1. orthorhombic ScBiO4 (space group Cmmm, orthorhombic), Cl-for-O substitution, 4g site at fractional coordinates 0.31, 0, 0, in equilibrium with the competing phases the host would decompose into: r2SCAN with HSE06 band edges (remark: further charges may be stable) formation energy in the +1 charge state with the Fermi level at the valence band maximum 1.40 eV
2. TiGe2O6 (space group C2/c), Al on Ge's site, in the growth that favours it most: r2SCAN with HSE06 band edges formation energy in the +2 charge state with the Fermi level at the valence band maximum 0.11 eV, formation energy in the 0 charge state with the Fermi level at the valence band maximum 2.06 eV, formation energy in the -1 charge state with the Fermi level at the valence band maximum 3.62 eV
3. tetragonal AcSF (space group P4/nmm, tetragonal), missing Ac atom, in the growth limit that most favours this defect: r2SCAN with HSE06 band edges (remark: further charges may be stable) formation energy in the +3 charge state with the Fermi level at the valence band maximum 0.74 eV
4. monoclinic Nb2O13Se4 (space group Pc, monoclinic), Nb self-interstitial, in the growth limit that most favours this defect: r2SCAN with HSE06 band edges (remark: further charges may be stable) formation energy in the +1 charge state with the Fermi level at the valence band maximum 2.66 eV
5. triclinic TiBa4N4 (space group P-1, triclinic), C-for-N substitution, chemical potentials from equilibrium with the compound's decomposition products, position 2i, (x, y, z) = (0.08, 0.64, 0.14): r2SCAN with HSE06 band edges formation energy in the +2 charge state with the Fermi level at the valence band maximum 2.79 eV
6. orthorhombic Nb2Bi2SrO9 (space group Cmc2_1, orthorhombic), missing Nb atom, in the growth limit that most favours this defect: r2SCAN with HSE06 band edges formation energy in the +1 charge state with the Fermi level at the valence band maximum 4.60 eV, formation energy in the 0 charge state with the Fermi level at the valence band maximum 5.37 eV, formation energy in the -1 charge state with the Fermi level at the valence band maximum 6.71 eV, formation energy in the -2 charge state with the Fermi level at the valence band maximum 8.50 eV, formation energy in the -4 charge state with the Fermi level at the valence band maximum 12.59 eV, formation energy in the -5 charge state with the Fermi level at the valence band maximum 13.89 eV
7. ε-V4Ag2O11 (space group C2/m, monoclinic), W-for-vanadium substitution, chemical potentials from equilibrium with the compound's decomposition products, position 4i, (x, y, z) = (0.15, 0, 0.15): r2SCAN with HSE06 band edges (remark: further charges may be stable) formation energy in the +1 charge state with the Fermi level at the valence band maximum -1.55 eV, formation energy in the 0 charge state with the Fermi level at the valence band maximum 0.32 eV
8. tetragonal Zn2K3F7 (space group I4/mmm, tetragonal), Zn self-interstitial, in the growth limit that most favours this defect: r2SCAN with HSE06 band edges (remark: further charges may be stable) formation energy in the +1 charge state with the Fermi level at the valence band maximum -0.43 eV
9. K-phase YSiO2N (space group C2/c, monoclinic), N on the O site, Wyckoff site 8f, x = 0.16, y = 0.48, z = 0.7, optimal growth conditions for forming this defect: r2SCAN with HSE06 band edges (remark: By its imaginary polar vibration the perfect crystal would distort at 0 K, and these numbers are for the undistorted form) formation energy in the 0 charge state with the Fermi level at the valence band maximum 2.39 eV
10. InAl3Sb4 (space group P-43m), Ce on In's site, in the growth that favours it most: r2SCAN+rVV10 with HSE06 band edges formation energy in the -1 charge state with the Fermi level at the valence band maximum 3.87 eV
11. trigonal ordered Mg0.2Zn0.8O (space group P3m1, trigonal), Cl-for-O substitution, Wyckoff 1b, x = 1/3, y = 2/3, z = 0.82, at the chemical potential limit most favourable to the defect: r2SCAN with HSE06 band edges (remark: further charges may be stable) formation energy in the 0 charge state with the Fermi level at the valence band maximum 0.91 eV
12. BaMgBiF (space group P4/nmm), Mg on Ba's site, in the growth that favours it most: r2SCAN+rVV10 with HSE06 band edges formation energy in the 0 charge state with the Fermi level at the valence band maximum 1.33 eV
13. cubic Rh2ZnSe4 (space group Fd-3m, cubic), Mn-for-Rh substitution, in the growth limit that most favours this defect: r2SCAN with HSE06 band edges formation energy in the +1 charge state with the Fermi level at the valence band maximum -0.06 eV, formation energy in the 0 charge state with the Fermi level at the valence band maximum 0.53 eV, formation energy in the -1 charge state with the Fermi level at the valence band maximum 1.43 eV
14. orthorhombic HfCa2O4 (space group Pbam, orthorhombic), vanadium-for-Hf substitution, in the growth limit that most favours this defect: r2SCAN with HSE06 band edges formation energy in the +1 charge state with the Fermi level at the valence band maximum -1.73 eV, formation energy in the 0 charge state with the Fermi level at the valence band maximum 0.49 eV, formation energy in the -1 charge state with the Fermi level at the valence band maximum 3.94 eV, formation energy in the -2 charge state with the Fermi level at the valence band maximum 8.66 eV
15. cubic Ba4Sb6O19 (space group I23, cubic), Cl-for-O substitution, 2a site (0, 0, 0), most favorable growth conditions for the defect: r2SCAN with HSE06 band edges (remark: further charges may be stable) formation energy in the 0 charge state with the Fermi level at the valence band maximum 0.73 eV
16. L-SbOF (space group Pnma, orthorhombic), Sn-for-Sb substitution, in the growth limit that most favours this defect: r2SCAN+rVV10 with HSE06 band edges formation energy in the +1 charge state with the Fermi level at the valence band maximum 0.46 eV
17. orthorhombic TiBaO3 (space group Amm2, orthorhombic), O self-interstitial, in the growth limit that most favours this defect: r2SCAN with HSE06 band edges (remark: By its imaginary polar vibration the perfect crystal would distort at 0 K, and these numbers are for the undistorted form) formation energy in the +1 charge state with the Fermi level at the valence band maximum 1.99 eV, formation energy in the 0 charge state with the Fermi level at the valence band maximum 2.83 eV, formation energy in the -1 charge state with the Fermi level at the valence band maximum 6.23 eV, formation energy in the -2 charge state with the Fermi level at the valence band maximum 8.16 eV
18. K2NiF4-type Ca2GeO4, Ca self-interstitial, in the growth limit that most favours this defect: r2SCAN with HSE06 band edges (remark: further charges may be stable) formation energy in the +2 charge state with the Fermi level at the valence band maximum -1.17 eV
19. orthorhombic MoCu2O4 (space group Fddd, orthorhombic), Nb-for-Mo substitution, in the growth limit that most favours this defect: r2SCAN with HSE06 band edges (remark: further charges may be stable) formation energy in the -1 charge state with the Fermi level at the valence band maximum 2.00 eV
20. monoclinic GaLa2N3 (space group C2/c, monoclinic), N on the Ga site, reservoirs: phases into which the host would decompose: r2SCAN with HSE06 band edges (remark: further charges may be stable) formation energy in the -3 charge state with the Fermi level at the valence band maximum 9.00 eV
21. orthorhombic MgBaO2 (space group Cmcm, orthorhombic), La-for-Ba substitution, in the growth limit that most favours this defect: r2SCAN with HSE06 band edges (remark: further charges may be stable) formation energy in the +1 charge state with the Fermi level at the valence band maximum -3.09 eV
22. α-V2O5, Mo-for-vanadium substitution, in the growth limit that most favours this defect: r2SCAN+rVV10 with HSE06 band edges (remark: further charges may be stable) formation energy in the +1 charge state with the Fermi level at the valence band maximum -2.25 eV, formation energy in the 0 charge state with the Fermi level at the valence band maximum 0.47 eV
23. triclinic WSb2O6 (space group P-1, triclinic), Mn-for-W substitution, 2i site, fractional coordinates 0.23, 0.27, 0.01, growth regime where this defect forms most readily: r2SCAN with HSE06 band edges (remark: further charges may be stable) formation energy in the -2 charge state with the Fermi level at the valence band maximum 5.18 eV, formation energy in the -3 charge state with the Fermi level at the valence band maximum 6.68 eV
24. C2H9BKN (space group P21/c), S on N's site, in equilibrium with the phases into which the crystal would decompose: r2SCAN+rVV10 with HSE06 band edges formation energy in the +1 charge state with the Fermi level at the valence band maximum 0.88 eV